{"formula": "wurtzite CoO(0001) with 5.7 bridging OH per nm² (a model of cobalt's native oxide)", "case": "reaction O-H* + Ru(tmm)(CO)3 → O-Ru(CO)3(tmm·H)* (Ru(tmm)(CO)3 = tricarbonyl(trimethylenemethane)ruthenium) at a full inhibitor layer of ethanol (bound by EtOH + OH* → C2H5O* + H2O; 5.7 per nm²), less one molecule per cell,, 1.40 nm² cell, gas at 10 Pa", "xc": "transition-state theory on HSE06-D3(BJ)//r²SCAN+rVV10", "remark": "not checked against measurements; a higher saddle may lie on the way; from a constrained structure, not a true saddle; the constraint may raise the top; with estimated vibrations", "log10 of the rate constant from the adsorbed state in s⁻¹ at 250 °C": -17.7}
{"formula": "amorphous SiO₂ with 4.1 × 10¹⁴ F atoms/cm²", "case": "reaction MoOCl4 → MoOCl3* + Cl* (opening one of the surface's Si-O bonds), lateral cell area 1.45 nm², under 10 Pa of gas", "xc": "transition-state theory on ωB97M-V//r²SCAN+rVV10", "remark": "r2SCAN+rVV10 missed its lab check on sticking probabilities; a higher saddle may lie on the way; one patch of a glass that a learned potential made; the slab has a lower form; with estimated vibrations", "log10 of the rate constant from the adsorbed state in s⁻¹ at 250 °C": -0.5}
{"formula": "2×1-reconstructed Si(100) with both atoms of each dimer terminated by one H apiece", "case": "reaction Ru(acac)2(CO)2 → RuC12H14O6* (in which the surface's Si-Si bond parts; Ru(acac)2(CO)2 = bis(acetylacetonato)dicarbonylruthenium), lateral cell area 2.36 nm², under 10 Pa of gas", "xc": "transition-state theory on ωB97M-V//r²SCAN+rVV10", "remark": "r2SCAN+rVV10 missed its lab check on sticking probabilities; with estimated vibrations", "log10 of the rate constant from the adsorbed state in s⁻¹ at 250 °C": -12.7}
{"formula": "Mo(110) (clean surface)", "case": "reaction MoF6 → MoF4* + F* + F* at a full inhibitor layer of ethanol (bound by EtOH → C2H5O* + ½ H2; 5.9 per nm²), less one molecule per cell,, lateral cell area 1.54 nm², under 10 Pa of gas", "xc": "transition-state theory on optB88-vdW//r²SCAN+rVV10", "remark": "not checked against measurements; the inhibitors move aside, over an unknown barrier; the reference layer relaxed to a lower form; with estimated vibrations", "log10 of the rate constant from the adsorbed state in s⁻¹ at 400 °C": 6.2}
{"formula": "bare Cu(111)", "case": "reaction [C4H10O3Si]* + Ru(tmm)(CO)3 → [C4H10O3Si]Ru(tmm)(CO)2* + CO (Ru(tmm)(CO)3 = tricarbonyl(trimethylenemethane)ruthenium) at a full inhibitor layer of butyltrihydroxysilane (bound by Si(nBu)(OH)3 → SiC4H11O3* + ½ H2; 5.4 per nm²), less one molecule per cell,, 1.48 nm² cell, gas at 10 Pa", "xc": "transition-state theory on rev-vdW-DF2//r²SCAN+rVV10", "remark": "not checked against measurements; a lower path may exist; from a constrained structure, not a true saddle; the reference layer relaxed to a lower form; with estimated vibrations", "log10 of the rate constant from the adsorbed state in s⁻¹ at 250 °C": -25.9}
{"formula": "Si₀.₅Ge₀.₅(100) whose mixed Si-Ge dimers bear OH on Si and H on Ge, on alternating sides of the row", "case": "reaction MoO2Cl2 → MoOCl2(H)* + O* (in which the surface's Si-Ge bond parts, with what it took from the surface in brackets) at a full inhibitor layer of (dimethylamino)trimethylsilane (bound by SiMe3(NMe2) + H* → SiC3H9* + C2H7N; 3.3 per nm²), less one molecule per cell,, lateral cell area 1.22 nm², under 10 Pa of gas", "xc": "transition-state theory on HSE06-D3(BJ)//r²SCAN+rVV10", "remark": "not checked against measurements; a structure isn't fully relaxed; from a constrained structure, not a true saddle; one random arrangement of the alloy; with estimated vibrations", "log10 of the rate constant from the adsorbed state in s⁻¹ at 400 °C": 3.7}
{"formula": "monoclinic ZrO₂(-111) terminated by 4.5 bridging OH per nm² and carrying the product of the step O-H* + MoO₂Br₂ → O-MoO₂Br* + HBr", "case": "reaction MoO2Br* + H2 → (MoO2Br·H2)* (with its H-H bond parted), lateral cell area 1.33 nm², under 10 Pa of gas", "xc": "transition-state theory on ωB97M-V//r²SCAN+rVV10", "remark": "not checked against measurements; with estimated vibrations", "log10 of the rate constant from the adsorbed state in s⁻¹ at 250 °C": -6.6}
{"formula": "W(110) (clean surface)", "case": "reaction Mo(MeCp)(CO)2(NO) → O* + C8H7MoNO2* (Mo(MeCp)(CO)2(NO) = dicarbonyl(methylcyclopentadienyl)(nitrosyl)molybdenum) at a full inhibitor layer of butanethiol (bound by BuSH → C4H9S* + ½ H2; 6.1 per nm²), less one molecule per cell,, lateral cell area 1.48 nm², under 10 Pa of gas", "xc": "transition-state theory on optB88-vdW//r²SCAN+rVV10", "remark": "not checked against measurements; from a constrained structure, not a true saddle; the inhibitors move aside, over an unknown barrier; the reference layer relaxed to a lower form; the top may be a constrained point on the way into the layer; with estimated vibrations", "log10 of the rate constant from the adsorbed state in s⁻¹ at 250 °C": -7.9}
{"formula": "a-Si₂N₂O with NH₂, OH and NH surface densities of 1.7, 3.4 and 3.4 nm⁻²", "case": "reaction O-H* + Ru(dmbd)(CO)3 → O-Ru(CO)3(dmbd·H)* (Ru(dmbd)(CO)3 = tricarbonyl(2,3-dimethylbutadiene)ruthenium), lateral cell area 1.18 nm², under 10 Pa of gas", "xc": "transition-state theory on rev-vdW-DF2//r²SCAN+rVV10", "remark": "this method missed its lab check on sticking probabilities; its edge-sharing tetrahedra may be unusually reactive; one patch of a glass that a learned potential made; the slab has a lower form; with estimated vibrations", "log10 of the rate constant from the adsorbed state in s⁻¹ at 250 °C": -6.8}
{"formula": "clean TiN(100)", "case": "reaction [C2H5O]* + HfCl4 → Cl* + [C2H5O]HfCl3 at a full inhibitor layer of ethanol (bound by EtOH → C2H5O* + ½ H2; 6.7 per nm²), less one molecule per cell,, lateral cell area 1.78 nm², under 10 Pa of gas", "xc": "transition-state theory on optB88-vdW//r²SCAN+rVV10", "remark": "not checked against measurements; from a constrained structure, not a true saddle; the constraint may raise the top; the products lie above the transition state; with estimated vibrations", "log10 of the rate constant from the adsorbed state in s⁻¹ at 250 °C": 7.0}
{"formula": "Pt(111) (clean surface)", "case": "reaction Hf(OiPr)4 → Hf(OiPr)3* + OiPr* (Hf(OiPr)4 = tetraisopropoxohafnium), lateral cell area 1.67 nm², under 10 Pa of gas", "xc": "transition-state theory on rev-vdW-DF2//r²SCAN+rVV10", "remark": "this method missed its lab check on sticking probabilities; its electronic state is in doubt; the saddle may be that of another motion; with estimated vibrations", "log10 of the rate constant from the adsorbed state in s⁻¹ at 250 °C": 7.4}
{"formula": "amorphous HfO₂ surface bearing 6.7 OH groups per nm²", "case": "reaction O-H* + Hf(OiPr)4 → O-Hf(OiPr)3* + iPrOH (Hf(OiPr)4 = tetraisopropoxohafnium) at a full inhibitor layer of aniline (bound by aniline + OH* → C6H6N* + H2O; 4.2 per nm²), less one molecule per cell,, lateral cell area 1.19 nm², under 10 Pa of gas", "xc": "transition-state theory on HSE06-D3(BJ)//r²SCAN+rVV10", "remark": "not checked against measurements; crowded by its periodic images; from a constrained structure, not a true saddle; one patch of a glass that a learned potential made; the true top may be higher; with estimated vibrations", "log10 of the rate constant from the adsorbed state in s⁻¹ at 250 °C": -0.3}
{"formula": "Co(0001) (clean surface)", "case": "reaction Ru(tmm)(CO)3 → Ru(tmm)(CO)2* + CO* (Ru(tmm)(CO)3 = tricarbonyl(trimethylenemethane)ruthenium) at a full inhibitor layer of butanal (bound by butanal → C4H7O* + ½ H2; 6.1 per nm²), less one molecule per cell,, lateral cell area 1.47 nm², under 10 Pa of gas", "xc": "transition-state theory on optB88-vdW//r²SCAN+rVV10", "remark": "not checked against measurements; from a constrained structure, not a true saddle; the inhibitors move aside, over an unknown barrier; the reference layer relaxed to a lower form; the top may be a constrained point on the way into the layer; with estimated vibrations", "log10 of the rate constant from the adsorbed state in s⁻¹ at 250 °C": -13.8}
{"formula": "4H-SiC(0001), with one OH on each top Si atom", "case": "reaction O-H* + Ru(dmbd)(CO)3 → O-Ru(CO)3(dmbd·H)* (Ru(dmbd)(CO)3 = tricarbonyl(2,3-dimethylbutadiene)ruthenium), 0.98 nm² cell, gas at 10 Pa", "xc": "transition-state theory on rev-vdW-DF2//r²SCAN+rVV10", "remark": "this method missed its lab check on sticking probabilities; on the hexagonally stacked one of this polytype's two terraces; with estimated vibrations", "log10 of the rate constant from the adsorbed state in s⁻¹ at 250 °C": -9.4}
{"formula": "Ru(0001) (clean surface)", "case": "reaction Hf(NEtMe)4 → Hf(NEtMe)3* + NEtMe* (Hf(NEtMe)4 = tetrakis(ethylmethylamido)hafnium) at a full inhibitor layer of pyridine (bound by pyridine → pyridine*; 2.5 per nm²), lateral cell area 1.57 nm², under 10 Pa of gas", "xc": "transition-state theory on optB88-vdW//r²SCAN+rVV10", "remark": "not checked against measurements; an unconfirmed saddle; the inhibitors move aside, over an unknown barrier; with estimated vibrations", "log10 of the rate constant from the adsorbed state in s⁻¹ at 250 °C": -0.3}
{"formula": "clean C54-TiSi₂(001)", "case": "reaction [C5H7O2]* + Hf(NMe2)4 → NMe2* + [C5H7O2]Hf(NMe2)3* (Hf(NMe2)4 = tetrakis(dimethylamido)hafnium) at a full inhibitor layer of acetylacetone (enol) (bound by Hacac → C5H7O2* + H*; 2.6 per nm²), lateral cell area 1.57 nm², under 10 Pa of gas", "xc": "transition-state theory on optB88-vdW//r²SCAN+rVV10", "remark": "not checked against measurements; from a constrained structure, not a true saddle; the slab has a lower form; with estimated vibrations", "log10 of the rate constant from the adsorbed state in s⁻¹ at 250 °C": -10.2}